AM05 predicts that In4AlP3Sb2 [I-4m2] has an electron effective mass m* of 0.04 mₑ.
DFT (PBEsol) gives Ca3Bi3As2PSe2S [P1] an electron effective mass m* of 0.61 mₑ.